- monoclinic SmNbO4 (space group C2/c, monoclinic), (010) face: HSE06, as a correction to r2SCAN+rVV10 (remark: 4f levels left out) ionisation energy by HSE06 8.21 eV, electron affinity by HSE06 3.01 eV